Crystal & Space group & Functional & Cell volume per atom [A^3/atom] \\
\hline
monoclinic AgSb$_2$ & P2$_1$/c & r²SCAN+rVV10 & 29 \\